- Li4PCl (space group R-3m): LAK (remark: doubtful: it includes the strain energy of another functional's geometry) ΔE_f -1.1 eV atom⁻¹
- PtS4Sn (space group P2/m, no. 10): rev-vdW-DF2 ΔE_f -0.5 eV atom⁻¹
- MoS4Zr (space group Pmmn, no. 59), 2D sheet, number of layers: 1: MACE-MPA-0 (machine-learned potential) (remark: doubtful: it includes the strain energy of another functional's geometry) ΔE_f -1.1 eV atom⁻¹
- BiLiO3 (space group R-3, no. 148): AM05 (remark: doubtful: it includes the strain energy of another functional's geometry) ΔE_f -1.2 eV atom⁻¹
- Ti3Sn (space group Pm-3m): LDA (remark: doubtful: it includes the strain energy of another functional's geometry) ΔE_f -0.3 eV atom⁻¹
- HfSeTe (space group P3m1), sheet, 1 layer: MACE-MPA-0 (machine-learned potential) (remark: doubtful: it includes the strain energy of another functional's geometry) ΔE_f -1.1 eV atom⁻¹
- L10 PdZn (space group P4/mmm, no. 123): r²SCAN (remark: doubtful: it includes the strain energy of another functional's geometry) ΔE_f -0.6 eV atom⁻¹
- AlN6Sc5 (space group C2/m, no. 12): GGA-PBE ΔE_f -1.7 eV atom⁻¹
- ordered Ta0.5Nb0.5P (space group Pc, no. 7): MACE-MPA-0+D3(BJ) (machine-learned potential) ΔE_f -1.0 eV atom⁻¹
- ordered Si0.5Ge0.5 (space group Pm, no. 6): PET-OMat-S (machine-learned potential) ΔE_f 0.0 eV atom⁻¹
- Cd4SSeTe2 (space group Pmm2, no. 25): GGA-PBE ΔE_f -0.5 eV atom⁻¹
- IrLiO6Sr3 (space group R-3c, no. 167): PW91 (remark: doubtful: it includes the strain energy of another functional's geometry) ΔE_f -2.2 eV atom⁻¹
- Al2O3 (space group Pbcn): MACE-MPA-0+D3(BJ) (machine-learned potential) ΔE_f -3.2 eV atom⁻¹; vs experiment: Al2O3 (phase not stated): formation enthalpy -400 kcal/mol (approximate value)
- GeSc2SeTe3 (space group Imm2, no. 44): BLYP (remark: doubtful: it includes the strain energy of another functional's geometry) ΔE_f -0.9 eV atom⁻¹
- Mn5Pt3Ni4 (space group Pm): r²SCAN (remark: not the ground state; doubtful: it includes the strain energy of another functional's geometry) ΔE_f -0.3 eV atom⁻¹
- MgSe4Sn3 (space group Pm-3m, no. 221): WC ΔE_f -0.7 eV atom⁻¹
- AsLi3 (space group P6/mmm, no. 191): PBE+D3(BJ) ΔE_f -0.6 eV atom⁻¹; vs experiment: AsLi3 (P63/mmc): formation enthalpy -340 kJ/mol
- Zn5Se2Te3 (space group R3m): GGA-PBEsol ΔE_f -0.5 eV atom⁻¹
- BaPSe3 (space group P21/c): GGA-PBE ΔE_f -1.0 eV atom⁻¹
- Cd3HgMg2Te6 (space group C2, no. 5): PET-MAD-S 1.6+D3(BJ) (machine-learned potential) ΔE_f -0.7 eV atom⁻¹
- AsLi2PSe4 (space group P1, no. 1): PET-MAD-S 1.6 (machine-learned potential) ΔE_f -0.6 eV atom⁻¹
- GeSe2 (space group Fdd2, no. 43): revTPSS (remark: doubtful: it includes the strain energy of another functional's geometry) ΔE_f -0.3 eV atom⁻¹; vs experiment: GeSe2 (phase not stated): formation enthalpy -90 kJ/mol, or -0.311 eV/atom (298 K)
- HfS4Sn (space group C2/m, no. 12): MACE-MPA-0 (machine-learned potential) (remark: doubtful: it includes the strain energy of another functional's geometry) ΔE_f -0.9 eV atom⁻¹
- ordered AlP0.75As0.25 (space group R3m, no. 160): PBE+D3(BJ) (remark: doubtful: it includes the strain energy of another functional's geometry) ΔE_f -0.5 eV atom⁻¹